{"compound": "gas-phase formation of B(CH₃)(NH₂)₂ and CH₄ from B(CH₃)₂(NH₂) and NH₃ by protonolysis", "method": "r2SCAN-D4//ωB97X-D3(BJ)", "remark": "the same calculation in ωB97M-V missed its lab check on activation energies", "enthalpy of the singlet transition state relative to the separated reactants at 298 K [kJ/mol]": 152.3}